crystal & space group & system & method & remark & result \\
\hline
nitrogen vacancy near the HfO$_2$/GaN(0001) interface & - & interface 2: N-polar GaN(000-1) against HfO$_2$, site 3.5 Å into GaN with 4 Ga neighbours & TASK & one site in one model; the same calculation in HSE06 missed its lab check & disproportionation energy U_eff for 2 D^q → D^(q+1) + D^(q−1), q = +2 -0.19 eV; disproportionation energy U_eff for 2 D^q → D^(q+1) + D^(q−1), q = +1 2.62 eV; disproportionation energy U_eff for 2 D^q → D^(q+1) + D^(q−1), q = 0 -0.22 eV \\
amorphous form of Ga$_2$O$_3$ & - & O atom (bonded to 3 Ga; 2.92 Å from the defect) (the higher in coupling of 2 such) at an O vacancy holding two H (charge +2; as one H on metal and a hydroxyl; the missing O was bonded to 3 Ga; nearest metals Ga at 1.8 Å, Ga at 1.9 Å, Ga at 2.3 Å, Ga at 3.0 Å and Ga at 3.7 Å) & DFT (r2SCAN) & such values missed their lab check; a learned potential made the glass & nuclear quadrupole coupling constant C_Q of ¹⁷O 5.95 MHz; electric field gradient asymmetry parameter 0.19 \\
rutile SnO2 & P42/mnm & Ca on Sn's site, charge +1, spin 3/2, about Cs symmetry, nucleus: Sn with 6 O at 2.00 to 2.11 Å, 2.09 Å from the atom with the most spin & r2SCAN on HSE06 geometries & the ground state is unsure & net spin within the atom's Voronoi cell -0.015 electrons \\
paraguanajuatite (bismuth selenide) & - & yttrium-for-bismuth substitution ($\mathrm{Y_{Bi}}$) & hybrid DFT (HSE06) & - & minimum Y–Se interatomic distance in charge state 0 2.85 Å; off-centre displacement of the Y atom at charge 0 0.14 Å \\
cubic diamond (carbon) & - & antimony on a lattice site ($\mathrm{Sb_{C}}$), charge 0, spin 1/2, about C3v symmetry, nucleus: C with 3 C at 1.51 Å and 1 Sb at 1.89 Å, 1.89 Å from the atom with the most spin & r2SCAN on HSE06 geometries & the cell is far too small for this state & net spin within the atom's Voronoi cell 0.012 electrons \\
C diffusion along the coincidence interface between Mo (110) and Ru (0001) & - & 15:16 surface unit cells, twist angle 24.7°, in-plane strain in Ru of 3% and 0.9% & RPBE & the same calculation in r2SCAN missed its lab check; an idealized interface & Q along [-111] (formation + migration) 1.60 eV; Q along [1-12] (formation + migration) 1.60 eV; change in diffusion activation energy from bulk to boundary (direction of lowest activation energy) 0.36 eV; activation energy in the easiest direction minus the bulk value, plus the segregation energy -0.71 eV \\
CuCl$_2$(001) slab & - & top Cu atom (originally bonded to 4 Cl) carrying 2 OH (the surface has 2 Cl fewer), 1.67 nm² slab cell & r2SCAN+rVV10 & a lower magnetic state may exist & q$_{Bader}$(Cu) 1.12 e; sum of the Bader charges of the ligands -1.13 e; distance the Cu atom is displaced outwards -0.06 Å; d$_{min}$(Cu–surface) 2.30 Å; number of bonds still linking the Cu atom to the surface 2 \\
Cu replacing Co at the coincident-site interface formed by Si-terminated CoSi$_2$(111) and Si-terminated 3C-SiC(111) & - & substitution at the most open Co site, coverage one solute per 1.10 nm², 9 and 13 surface cells matched, relative rotation 13.9°, SiC strained 1.5% and 1.5% & DFT (r2SCAN) & not checked against measurements; an idealized interface, with no sites tried inside the SiC & segregation energy E$_{seg}$ (zero: solute substituting in bulk CoSi$_2$, negative: bound) 0.08 eV \\
adsorbed (CH3)2NNH2 splitting into adsorbed N(CH3)2 and NH2 on Mo(110) predosed with 1.7 PhEt per nm² & - & 1.75 nm² cell, PhEt: ethylbenzene & r2SCAN+rVV10//rev-vdW-DF2 & the same calculation in rev-vdW-DF2 missed its lab check on clean surfaces' barriers; the search may have missed a lower arrangement of the layer & transition-state energy relative to the adsorbed reactant 0.51 eV \\
clean Si-Co-Si trilayer-terminated CoSi$_2$(111) & - & surface Co atom (bonded to 7 Si, and to Mo of the adsorbate; 0.8 Å below the adsorbate-free surface's top heavy atom) beside intact adsorbed MoOCl4, areal coverage of 0.91 per square nanometer & r2SCAN+rVV10 & partly dissociated, with a bond stretched by over 18%; at best metastable, as a reacted form is lower & shortest Co–Si bond length 2.20 Å; max. Co-Si bond distance 2.32 Å; r(Co_surf–Mo_ads) 2.82 Å \\
Cl diffusion along the Σ5 (001) twist grain boundary in fcc Cu & - & - & DFT (r2SCAN) & this method missed its lab check & energy of substitutional Cl above the most favourable Cl configuration there 0.04 eV; energy of the Cl–vacancy pair on the Cu lattice sites above the Cl ground-state configuration there 0.00 eV; ΔE of the Cl interstitial or interstitialcy vs. the most stable Cl configuration there 0.62 eV \\
exit-channel complex of the protolysis Hf(CH$_3$O)$_4$(g) + PH$_3$(g) → Hf(CH$_3$O)$_3$(PH$_2$)(g) + CH$_3$OH(g) & - & calculated as a singlet & ωB97X-D3(BJ) & - & d(H–O) for the bond formed by the reaction 0.97 Å; H–O Mayer BO (bond made in the reaction) 0.92 \\